Simulation summary

Pd16B3 [C2/c] by r²SCAN => bulk modulus B 173 GPa
Ca16AuTi15O48 [P1] by r2SCANh => calculated bandgap 1.86 eV
calcium arsenate [#166] by r²SCAN => V/N 12.5 Å^3/atom
CrLiTe2 [#166] by r2SCAN+rVV10 => mass density 5.58 g/cm3, energy relative to competing phases 31 meV per atom, cohesive energy 3.31 eV/atom
Ba2PdRh [#164] by r²SCAN => E_form -0.36 eV/atom
Ga4S20Sn3Ta3 [#1] by r²SCAN => mass density 4.20 g/cm3, energy relative to competing phases 108 meV per atom, cohesive energy 4.15 eV/atom
Ba3HgMn2(SO4)6 [P312] by r2SCAN+U => E_form -2.07 eV/atom
CdBe4Te5 [I-4m2], interstitial H by the study of a defect in HSE06 (with r2SCAN+rVV10's lattice and size correction) => donor level below the CBM (HSE06) 1.71 eV, EA − E_VBM of the defect (HSE06) 0.73 eV, HSE06 depth of the defect's deepest level from the nearer band edge 0.73 eV, HSE06 formation energy of H_i⁺ at the VBM (H2 gas reference) 1.43 eV
MgF2 [P2/m] by r2SCAN+rVV10 => bulk modulus B 45 GPa; vs experiment: MgF2 (rutile, P42/mnm): bulk modulus = 100.99 GPa (single crystal, 298 K, adiabatic, Hill average from single-crystal constants, ultrasonic pulse)
CsSc12Si2Te12 [P-3m1] by r2SCAN+rVV10 => shear modulus 34 GPa, E 85 GPa
As2OS3Sb2Se2 [#4] by r2SCAN+D4 => shear modulus 13 GPa, E 31 GPa
Ba2Fe2GeO7 [#9] by r2SCAN+U => V/N 16.1 Å^3/atom
As5BaSc8Se5 [#10] by r²SCAN => V/N 23.6 Å^3/atom
Ag2MgPbS4 [#82], (100) facet by r2SCAN+rVV10 => surface energy per unit area 0.44 J/m2
Mn2Co5Si12 [I4/mmm], neutral Mn vacancy by r²SCAN => net magnetic moment of the vacancy supercell relative to the pristine supercell 2.96 μB
CsCaSiTe3 [P-31m] by r2SCAN+rVV10 => net magnetic moment μ 0.00 μB per atom